r2SCAN run on AuSbO4 (Cc), T/K = 600 finished: intragrain lattice thermal conductivity along a for a grain size of 100 nm = 2.7 W/m-K, single-grain lattice thermal conductivity κ_l (b axis, 100 nm grain) = 2.3 W/m-K, lattice contribution to the thermal conductivity along c within one grain of size 100 nm = 4.5 W/m-K